First-principles data

crystal & symmetry & system & method & remark & spin density integrated over the atom's Voronoi cell [electrons] \\
\hline
baddeleyite-type hafnium oxide & - & vanadium on the Hf site, charge +2, spin 1/2, about C1 symmetry, nucleus: Hf with 7 O at 2.02 to 2.21 Å, 2.19 Å from the atom with the most spin & r2SCAN on HSE06 geometries & a lower, rearranged state exists & -0.011 \\
4H-silicon carbide & P63mc & vanadium on the Si site neighboring a Si-on-C antisite, 4H polytype, charge +2, spin 1/2, on the hexagonal site of C and the hexagonal site of Si, about Cs symmetry, nucleus: V with 4 C at 2.14 to 2.39 Å and 6 Si at 2.17 to 2.64 Å, part of the defect and with the most spin & DD-PBE0 on HSE06 geometries & - & 0.830 \\